Simulation summary

Crystal  System  Theory  Remark  Isotropic ¹⁷⁷Hf hyperfine coupling a [MHz]  Axial ¹⁷⁷Hf hyperfine coupling b (A∥ = a + 2b) [MHz]
monoclinic HfO2  defect pair of a substitutional Nb impurity at the Hf site and a substitutional N impurity at the O site, charge +1, spin 1/2, on the O site with 3 Hf at a mean 2.08 Å, about C1 symmetry, nucleus: Hf with 6 O at 2.02 to 2.25 Å and 1 N at 2.23 Å, 2.23 Å from the atom with the most spin  hybrid DFT (HSE06)  hardly checked against measurements for such a metal; this charge is never the stable one; the isotropic part lacks core polarization  -15.4  -0.57